DFT results

WPt2Co (space group Cmcm) by SOGGA11 (remark: doubtful: it includes the strain energy of another functional's geometry) -> formation energy per atom -0.24 eV per atom
HfZrSn2S8 (space group P2/m), (1,1) superlattice by r2SCAN+D3(BJ) -> formation energy per atom -1.17 eV per atom
AgCu2 (space group Cmcm) by SCAN+rVV10 (remark: doubtful: it includes the strain energy of another functional's geometry) -> formation energy per atom 0.10 eV per atom
PNBr2 (space group Cmc2_1) by r2SCAN+D3(BJ) -> formation energy per atom -0.58 eV per atom
Zr2CoNiGe2 (space group Pmc21), 1 + 1 superlattice by SevenNet-0 (machine-learned potential) -> formation energy per atom -0.77 eV per atom
Hf4GaGe (space group P4/mbm), 2 + 2 superlattice by rMS-RPBEl (remark: doubtful: it includes the strain energy of another functional's geometry) -> formation energy per atom -0.58 eV per atom
AuAlZn (space group P4/nmm), 3 + 3 superlattice by DFT (LDA) (remark: doubtful: it includes the strain energy of another functional's geometry) -> formation energy per atom -0.17 eV per atom
CuRuAl2 (space group P4/mmm), (4,4) superlattice by DFT-r2SCAN -> formation energy per atom -0.50 eV per atom